Computed values

According to r2SCAN meta-GGA, SrCoAs2 in Cmcm, orthorhombic has a magnetic moment per atom of 0.00 Bohr magnetons per atom.